First-principles data

- NASICON-type Ti2(PO4)3: HSE06 calculated energy gap 0.00 eV
- Y2MgCBi in P4/mmm, No. 123: r2SCAN real part ε_1 of the complex permittivity for 633 nm light 7.6, imaginary permittivity ε″ at 633 nm 11
- ZrP2Se in Pm, No. 6: r²SCAN+rVV10 mean atomic volume 20.9 A^3/atom
- HfIr2 in I4_1/amd, No. 141: r2SCAN average Bader volume of Hf 11.6 Å3, average Bader volume of Ir 18.1 Å3